the Mn-Co-Al compound MnCo$_4$Al$_3$ (Im-3m) was studied in r2SCAN+rVV10, where its calculated bandgap energy equals 0.00 eV.